Simulation summary

According to DFT-PBEsol, Sr6S5Te (C2/m) (on the lattice of Ba6S5Te) has a softest optical mode frequency at q = 0 (negative if unstable) of 51.24 cm^-1. At the DFT-PBEsol level, KH (P63/mmc) shows a computed energy band gap of 3.05 eV. At the PET-OMAD-S+D3(BJ) (machine-learned potential) level, ordered MoSe1.5Te0.5 (P-6m2) shows a bulk modulus K of 71 GPa. At the DFT-HSE06 level, ordered ZrNbSn0.5Ge0.5 (Cmcm) shows a D(E) averaged from about 0.4 eV below to about 0.4 eV above EF of 0.447 states/eV per atom, an isotropic shear modulus μ (Hill approximation) of 61.64 GPa, a VRH Young's modulus of 161.8 GPa, a frequency of the highest optical mode at Γ in the computed cell of 272.9 cm^-1, a ν (Hill average) of 0.313 and a polycrystalline longitudinal elastic wave velocity vl of 5.375 km s⁻¹. According to DFT-r2SCAN, NbCo4Ag (F-43m) has a D(E) averaged from about 0.2 eV below to about 0.2 eV above EF of 1.023 states/eV per atom, a spin polarization near EF of -58.71 % and a maximum atom-resolved spin moment of 1.774 μ_B. At the DFT-PBEsol level, Tl2GeCl5Br (I4mm) shows an elastic constant C33 of 26.55 GPa, an elastic constant C44 of 12.38 GPa, a frequency of the highest optical mode at Γ in the computed cell of 301.5 cm^-1, a ν (Hill average) of 0.273, a polycrystalline longitudinal elastic wave velocity vl of 2.422 km s⁻¹ and a polycrystalline transverse sound velocity of 1.355 km s⁻¹. At the DFT-r2SCAN level, NbNS (P21/c) shows a volume of 14.0 Å3/atom. At the DFT-r2SCAN level, Zn2Ni3Si (R-3m) shows a volume of 12.0 Å3/atom. According to DFT-r2SCAN, MnP-type nickel monosilicide (Pnma) ((001) plane strained biaxially by +3%) has a D(E) averaged from about 0.2 eV below to about 0.2 eV above EF of 0.231 states/eV per atom, an E(ε) − E(0) of 19.50 meV/atom and a ⟨σ∥⟩ (tension positive) of 8.482 GPa. According to MACE-MPA-0 (machine-learned potential), Ru3Pt2Ni (P4/mmm) has a volume of 14.0 Å3/atom. According to DFT-r2SCAN, cobalt digermanide (CoGe2) (I4/mcm) has a D(E) averaged from about 0.4 eV below to about 0.4 eV above EF of 0.421 states/eV per atom, a free-carrier plasma energy averaged over all directions of 4.913 eV, an ab-plane unscreened plasma frequency of 5.278 eV, a Drude plasma frequency for light polarized along c of 4.087 eV, a directionally averaged resistivity–mean free path product of 12.67 10⁻¹⁶ Ω m² and a basal-plane ρλ of 11.19 10⁻¹⁶ Ω m². According to r2SCAN+SOC, RhPdZnIn (Cmm2) has a D(E) averaged from about 0.4 eV below to about 0.4 eV above EF of 0.311 states/eV per atom. According to DFT-r2SCAN, ordered AlP0.75As0.25 (P-4m2) has a CBM effective mass of 0.31 m_0. According to vdW-DF, Ni3Sn-type Ti3In has a D(E) averaged from about 0.2 eV below to about 0.2 eV above EF of 0.999 states/eV per atom. According to DFT-r2SCAN, HfPtPdCu (I-4m2) (+0.8% biaxial strain in the (001) plane) (remark: without LO-TO splitting) has a top zone-centre optical mode of 178 cm^-1. According to DFT (LDA), Sr3Bi2O4Te2 (R-3m) has a computed energy band gap of 0.83 eV.